DFT results

At the r2SCAN level, the dilute limit of Fe doping in Ti3P-type Ta3Si shows a solution energy of Fe of 0.58 eV, a dissolution energy of iron at saturation of 0.78 eV, a volume change per Fe solute atom of -0.4 Å³ and a binding energy Eb of the Fe–vacancy pair of 0.16 eV.